Computed values

With r²SCAN+rVV10, we obtain for trigonal Sc₃SeI₄Br₃ (P3m1) a centroid of the occupied Br 4p PDOS (E_VBM = 0) of -2.54 eV.

With r²SCAN+rVV10, we obtain for orthorhombic CsLaZnSe₃ (cesium lanthanum zinc selenide) (Cmcm) a centroid of the occupied Zn 3d PDOS (E_VBM = 0) of -6.15 eV, an electron occupation of the 4p subshell per selenium atom of 4.9 and a centroid of the occupied Se 4p PDOS (E_VBM = 0) of -1.36 eV.

Calculations on CsLiNpSe3 (Cmcm) with r²SCAN+rVV10 yield a centroid of the occupied Se 4p PDOS (E_VBM = 0) of -1.67 eV.

Calculations on monoclinic In₈Te₁₂S₃ (C2/c) with r²SCAN+rVV10 yield a centroid of the occupied Te 5p PDOS (E_VBM = 0) of -2.30 eV, an electron occupation of the 3p subshell per sulfur atom of 4.7 and a centroid of the occupied S 3p PDOS (E_VBM = 0) of -2.68 eV.

With r²SCAN+rVV10, we obtain for triclinic BaAg₂ThBr₈ (barium silver thorium bromide) (P1̄) a centroid of the occupied Th 5f PDOS (E_VBM = 0) of -1.95 eV, an electron occupation of the 4p subshell per bromine atom of 5.4 and a centroid of the occupied Br 4p PDOS (E_VBM = 0) of -2.36 eV.

Calculations on monoclinic PdSnTe₃ (palladium tin telluride) (C2/m) with r²SCAN+rVV10 yield a centroid of the occupied Te 5s PDOS (E_VBM = 0) of -11.28 eV, an electron occupation of the 5p subshell per tellurium atom of 4.2 and a centroid of the occupied Te 5p PDOS (E_VBM = 0) of -2.77 eV.

With r²SCAN+rVV10, we obtain for monoclinic TlCdScTe₃ (thallium cadmium scandium telluride) (P2₁/m) a centroid of the occupied Sc 3d PDOS (E_VBM = 0) of -2.21 eV, an electron occupation of the 5s subshell per tellurium atom of 1.8, a centroid of the occupied Te 5s PDOS (E_VBM = 0) of -10.99 eV, an electron occupation of the 5p subshell per tellurium atom of 4.7 and a centroid of the occupied Te 5p PDOS (E_VBM = 0) of -2.33 eV.

Calculations on monoclinic CrSbS₄ (C2/m) with r²SCAN+rVV10 yield a centroid of the occupied S 3p PDOS (E_VBM = 0) of -2.62 eV.

With DFT-r2SCAN, we obtain for orthorhombic BaLu₂S₄ (barium lutetium sulfide) (Pnma) a centroid of the occupied S 3p PDOS (E_VBM = 0) of -1.87 eV.

Calculations on monoclinic Ag₂BaSiTeSe₃ (Cm) with r²SCAN+rVV10 yield a centroid of the occupied Te 5s PDOS (E_VBM = 0) of -11.64 eV, an electron occupation of the 5p subshell per tellurium atom of 4.7, a centroid of the occupied Te 5p PDOS (E_VBM = 0) of -3.09 eV, an electron occupation of the 4p subshell per selenium atom of 4.8 and a centroid of the occupied Se 4p PDOS (E_VBM = 0) of -3.51 eV.

Calculations on monoclinic UTe₂I₂ (C2/m) with r²SCAN+rVV10 yield a centroid of the occupied Te 5p PDOS (E_VBM = 0) of -2.06 eV, an electron occupation of the 5p subshell per iodine atom of 5.1 and a centroid of the occupied I 5p PDOS (E_VBM = 0) of -2.35 eV.

With r²SCAN+rVV10, we obtain for CuInTe2 (I-42d) a centroid of the occupied Te 5s PDOS (E_VBM = 0) of -11.73 eV, an electron occupation of the 5p subshell per tellurium atom of 4.5 and a centroid of the occupied Te 5p PDOS (E_VBM = 0) of -3.29 eV.